Calculated properties

hydroxylated monoclinic HfO2(001) surface (7.6 bridging OH/nm²), surface Hf atom (bonded to 6 O, and to N of the adsorbate; 1.1 Å below the adsorbate-free surface's top heavy atom; one of 2 alike) beside the adsorbed product of the step O-H* + Ta(NMe2)5 → O-Ta(NMe2)4* + HNMe2, θ = 0.95 nm⁻² by HSE06 ΔSCF on r2SCAN+rVV10 geometries (remark: its lab check passed, but had no case like this; its calibration, in a metal, may not carry over; the product may have lower forms; less sure for a transition metal in a compound) → BE(Hf 4f7/2) relative to E_vac of the surface prior to adsorption (single-line experimental calibration) 21.18 eV
bare monoclinic ZrO2(-111), Hf atom (in C4H12HfN2; bonded to 2 N, and to 3 O of the surface) of the adsorbed product of the step Hf(NMe2)3* → Hf(NMe2)2* + NMe2* (earlier: Hf(NMe2)4 dissociates at its bond to NMe2), coverage 0.75 per nm² by PBEsol ΔSCF on r2SCAN+rVV10 geometries (remark: its lab check passed, but had no case like this; its calibration, in a metal, may not carry over; the product may have lower forms; less sure for a transition metal in a compound) → BE(Hf 4f7/2) relative to E_vac of the surface prior to adsorption (single-line experimental calibration) 21.39 eV
pristine NiSi(010) in the Pnma setting with b as the smallest lattice parameter, Hf atom (bonded to 3 N and 5 C) of intact adsorbed HfCp(NMe2)3, θ = 0.44 nm⁻² by r2SCAN ΔSCF on r2SCAN+rVV10 geometries (remark: its lab check passed, but had no case like this; the thin slab distorts; the surface is metastable, as it has a lower form; its calibration, in a metal, may not carry over; less sure for a transition metal in a compound) → binding energy of the Hf 4f7/2 photoemission line (zero at the Fermi level, calibrated using one measured line) 16.19 eV
dimerized (100) face of Si0.5Ge0.5, each dimer carrying OH on its silicon atom and H on its germanium atom, with the OH groups zigzagging from side to side along the row, Hf atom (bonded to 4 Cl, and to O of the surface) of intact adsorbed HfCl4, θ = 0.82 nm⁻² by PBEsol ΔSCF on r2SCAN+rVV10 geometries (remark: its lab check passed, but had no case like this; one random arrangement of the alloy; its calibration, in a metal, may not carry over; less sure, as electrons probably drifted into a level that the hole pulls down; less sure for a transition metal in a compound) → BE(Hf 4f7/2) relative to E_vac of the surface prior to adsorption (single-line experimental calibration) 21.80 eV
hydroxyl-covered hexagonal La2O3(0001) bearing 10.0 OH groups per square nanometer, Hf atom (in C7H12HfNO; bonded to O, N and 5 C, and to 3 O of the surface) of the adsorbed product of the step O-Hf(C5H5)(NMe2)2* + H2O → O-Hf(C5H5)(NMe2)(OH)* + HNMe2 (earlier: HfCp(NMe2)3 binds at O-H and loses NMe2 as HNMe2), θ = 0.83 nm⁻² by r2SCAN ΔSCF on r2SCAN+rVV10 geometries (remark: its lab check passed, but had no case like this; one of several forms of this termination; the surface is metastable, as it has a lower form; its calibration, in a metal, may not carry over; the product may have lower forms; a little less sure, as it converged slowly; less sure for a transition metal in a compound) → BE(Hf 4f7/2) relative to E_vac of the surface prior to adsorption (single-line experimental calibration) 19.74 eV
unterminated 4H-SiC(11-20) surface, Hf atom (bonded to 4 Cl, and to C of the surface) of intact adsorbed HfCl4, θ = 0.93 nm⁻² by r2SCAN ΔSCF on r2SCAN+rVV10 geometries (remark: its lab check passed, but had no case like this; its calibration, in a metal, may not carry over; less sure, as electrons probably drifted into a level that the hole pulls down; less sure for a transition metal in a compound) → BE(Hf 4f7/2) relative to E_vac of the surface prior to adsorption (single-line experimental calibration) 22.63 eV
zinc-blende ZnS(110) with a monolayer of H2S (one per top-layer Zn) that is one-third dissociated to SH and H, Hf atom (in Cl4Hf; bonded to 4 Cl, and to 2 S of the surface) of reacted HfCl4 (turned into Cl4H2HfS (with H2S from the slab, on S and Zn)), θ = 0.82 nm⁻² by PBEsol ΔSCF on r2SCAN+rVV10 geometries (remark: its lab check passed, but had no case like this; the surface is metastable, as it has a lower form; its calibration, in a metal, may not carry over; other products may be lower; less sure, as electrons probably drifted into a level that the hole pulls down; less sure for a transition metal in a compound) → BE(Hf 4f7/2) relative to E_vac of the surface prior to adsorption (single-line experimental calibration) 21.68 eV
dried amorphous SiO2, with strained, exposed Si and 1.4 free OH per nm², Hf atom (bonded to 2 H and 12 C) of intact adsorbed HfCp2Me2, coverage 0.69 per nm² by r2SCAN ΔSCF on r2SCAN+rVV10 geometries (remark: its lab check passed, but had no case like this; one small patch, and a learned potential made the glass; the surface is metastable, as it has a lower form; partly dissociated, with a bond stretched by over 18%; its calibration, in a metal, may not carry over; at best metastable, as a reacted form is lower; less sure for a transition metal in a compound) → BE(Hf 4f7/2) relative to E_vac of the surface prior to adsorption (single-line experimental calibration) 22.85 eV
bare β-Ga2O3(010), Hf atom (in C6H18HfN3; bonded to 3 N, and to 2 O of the surface) of the adsorbed product of the step Hf(NMe2)4 → Hf(NMe2)3* + NMe2*, coverage 0.73 per nm² by r2SCAN ΔSCF on r2SCAN+rVV10 geometries (remark: its lab check passed, but had no case like this; the surface is metastable, as it has a lower form; its calibration, in a metal, may not carry over; the product may have lower forms; less sure for a transition metal in a compound) → BE(Hf 4f7/2) relative to E_vac of the surface prior to adsorption (single-line experimental calibration) 21.93 eV